Computed values

Formula, System, Functional, Remark, Result
C in place of one Nb atom 2.2 Å below the Nb(110) surface, C relaxes off the site, rev-vdW-DF2, "metastable, as a structure with a displaced host atom lies over 1 eV lower", Δz of C from the topmost clean-surface atoms (positive outward) -1.25 angstrom; C displacement from the ideal lattice site 1.53 angstrom; nearest-neighbor C–Nb distance 2.10 angstrom; net charge on carbon (Bader partitioning) -1.52 e; maximum relaxation distance of any host atom 0.48 angstrom
adsorbate-free Si(001)-(2×1), "reaction SiF4(g) → SiF3* + F* (dissociative adsorption; the two halves go to the two atoms of one dimer) at whichever two nearby dimer atoms give the lowest path (bare Si and bare Si), 2.36 nm² surface cell", HSE06-D3(BJ)//r2SCAN+rVV10, r2SCAN+rVV10 missed its lab check on barriers, forward reaction barrier from the adsorbed state 0.46 eV; energy of the transition state above the separated reactants 0.09 eV; reverse activation barrier E_a(rev) 1.94 eV; max(E_j − E_i) over all states i and later states j of the reaction path 0.46 eV